DFT results

r2SCAN predicts that the (110) surface of tetragonal PbSnTe<sub>2</sub> (space group P4/mmm, tetragonal) (6.4 Å thick film) has an ionization energy of 4.30 eV.
PBEsol gives the (100) surface of tetragonal ordered Hf<sub>0.25</sub>Zr<sub>0.25</sub>Ti<sub>0.5</sub>O<sub>2</sub> (space group I-4m2, tetragonal) (10.2 Å thick film) an ionization energy of 7.08 eV.
revTPSS predicts that a sheet of ScGe2SbS5 (space group P3m1) (1 layer) (remark: doubtful) has an ionization energy of 5.17 eV.
optB88-vdW predicts that the (100) surface of orthorhombic As<sub>2</sub>Ga<sub>3</sub>Sb (space group Imm2, orthorhombic) (4.1 Å thick film) has an ionization energy of 5.04 eV.
PBEsol gives the (001) surface of NaCl-type sodium hydride (16.8 Å thick film) an ionization energy of 4.15 eV.
LDA predicts that the (11-20) surface of trigonal ordered Ga<sub>0.5</sub>Al<sub>0.5</sub>P (space group P3m1, trigonal) (5.8 Å thick film) has an ionization energy of 5.88 eV.
HSE06@PBE predicts that a sheet of Li2TeO3 (space group C2/c) (2 layers) has an ionization energy of 6.45 eV.
PBEsol gives a nanosheet of Sb<sub>3</sub>ScSeTe<sub>5</sub> (remark: doubtful) an ionization energy of 4.82 eV.
PW91 gives the (11-20) surface of In2NP (space group P3m1) (7.8 Å film) an ionization energy of 5.26 eV.
r2SCAN predicts that the (11-20) surface of MgGeN2 (space group R3m) (4.8 Å film) has an ionization energy of 5.31 eV.
Experimentally, SiO2 (amorphous) has an ionisation energy of 9.4 eV. PBEsol predicts that the (001) surface of moganite (silicon(IV) oxide) (10.3 Å thick film) has an ionization energy of 6.72 eV.
PBE0 gives a nanosheet of monoclinic SSeSn (space group P2/m, monoclinic) (1 ML) an ionization energy of 7.04 eV.
HSE06 gives the (010) surface of monoclinic ordered AlP<sub>0.25</sub>As<sub>0.5</sub>Sb<sub>0.25</sub> (space group Cm, monoclinic) (10.2 Å thick film) an ionization energy of 5.67 eV.
PBE gives the (10-11) surface of ε-indium sulphide (11.0 Å thick film) an ionization energy of 6.32 eV.
r2SCAN gives a nanosheet of monoclinic ordered Hf<sub>0.5</sub>Zr<sub>0.5</sub>S<sub>1.25</sub>Se<sub>0.75</sub> (space group Cm, monoclinic) (2-layer) an ionization energy of 6.16 eV.
HSE06@PBE predicts that the (010) surface of Pb2O3 (space group P21/c) (5.8 Å film) has an ionization energy of 6.53 eV.